Calculated properties

In2ZnBa4 [I4/mmm], Pb-on-In substitution, 1 of 8 replaced
functional: GGA-PBEsol
density of states within about 0.4 eV of the Fermi level: 0.895 states/eV per atom

SnTaSe2 [P-6m2]
functional: GGA-PBEsol
density of states within about 0.4 eV of the Fermi level: 0.385 states/eV per atom